Simulation summary

orthorhombic BaSrPt2Ge6 (space group Amm2) by HSE06 => formation energy per atom -0.7 eV atom⁻¹
Ca2Ta2O7 (space group Fd-3m), +1% uniaxial strain along [110], other dimensions held by DD-RSH-CAM => calculated direct band gap 4.540 eV
monoclinic V2GaCl6 (space group C2/m) by rev-vdW-DF2 => formation energy per atom -1.3 eV atom⁻¹
tetragonal TaNbAu8Ag2 (space group P4/mmm), uniaxial [001] strain of +1.5% by PBEsol => calculated VBM–CBM gap 0.0 eV